First-principles data

| formula | symmetry | case | functional | result |
|---|---|---|---|---|
| In3Sc10Te3 | #189 | - | DFT-PBEsol | density ρ 5.46 g/cc; energy above the convex hull of competing phases 9 meV/atom; D(EF) 0.75 per eV per atom |
| Y6Co2Hg | Immm | - | DFT-r2SCAN | volume per atom 25 A^3/atom |
| Hf4SrN6 | #63 | - | r2SCANh | theoretical direct band gap 1.46 eV; theoretical band gap in the presence of spin-orbit coupling 1.45 eV; density ρ 10.26 g/cc; energy above the convex hull of competing phases -42 meV/atom |
| Ti5Si4 | #62 | (010) face | the study of adsorption in BEEF-vdW (on RPBE's structures) | Bayesian error estimate σ for the adsorption energy of hydrogen (BEEF-vdW) 0.08 eV; Bayesian error estimate for the OH adsorption energy (BEEF-vdW) 0.31 eV; standard deviation of E_ads(H) − E_ads(OH) over the BEEF-vdW ensemble 0.25 eV |